DFT results

Crystal & Symmetry & Theory & Remark & Highest zone-center phonon frequency [cm⁻¹] \\
\hline
AlIn2GaO6 & R3 & PBE & without LO-TO splitting & 631 \\